Simulation summary

Within DFT (r2SCAN), Pt on In's site in bixbyite In2O3 in Ia-3 (S6-symmetric In site, charge +2, 1 unpaired electron) (remark: sensitive to a small gap between the defect's levels) is found to have a minimum principal value of the onsite force-constant tensor Φ_ii of the platinum atom of 33.2 eV/Å², an intermediate principal value of the onsite force-constant tensor Φ_ii of the platinum atom of 44.3 eV/Å² and a largest eigenvalue of the on-site force-constant matrix of Pt of 45.4 eV/Å². Platinum in an interstitial position in cubic InP in F-43m (neutral charge state) was studied in hybrid DFT (HSE06) (remark: from a small supercell, whose images affect the defect strongly; rough, as an atom is too loosely held to be harmonic), where its minimum principal value of the onsite force-constant tensor Φ_ii of the platinum atom equals 2.8 eV/Å², its intermediate principal value of the onsite force-constant tensor Φ_ii of the platinum atom equals 7.1 eV/Å² and its largest eigenvalue of the on-site force-constant matrix of Pt equals 8.0 eV/Å².